Formula & Case & Theory & Remark & Relaxed depth of the F that stays below the host's highest atom, negative above it [Å] & Broken-bond count in the slab among the atoms that remain, after relaxation \\
\hline
uncovered TiN(100) substrate & one impact of a neutral 25 eV F atom, normal incidence, impact parameter 1.08 Å to a topmost N and 1.12 Å to Ti at 0.2 Å below the top, T = 0 K & r2SCAN molecular dynamics & not checked against measurements; one trajectory, not a mean & -2.0 & 0.00 \\